First-principles data

With r2SCAN+U+rVV10, we obtain for the (1 1 0) face of rubidium tungsten bromide Rb2WBr6 (C2/m, monoclinic) (outermost layer RbBr3, subsurface W) an E_surf of 0.16 J m-2.